## orthorhombic cesium selenide [#62], neutral Hᵢ defect, cell size N_atoms = 24
GGA-PBE results
total spin moment per cell: 1 Bohr magnetons
maximum atom-resolved spin moment: 0.388 Bohr magnetons

## HfSiO4 [Cmmm], neutral Si vacancy, 24-atom cell
GGA-PBE results
total spin moment per cell: 3.979 Bohr magnetons
maximum atom-resolved spin moment: 0.515 Bohr magnetons

## Bi2TiWO8 [C2], N substituting for O (site 4 of 4), 12.5% N
vdW-DF results
total spin moment per cell: 1 Bohr magnetons
maximum atom-resolved spin moment: 0.770 Bohr magnetons

## laitakarite (Bi4Se3) [R-3m], neutral Bi vacancy (next to 6 Se), 28-atom cell
r2SCAN+D3(BJ) results
remark: doubtful
total spin moment per cell: 0.491 Bohr magnetons
maximum atom-resolved spin moment: 0.055 Bohr magnetons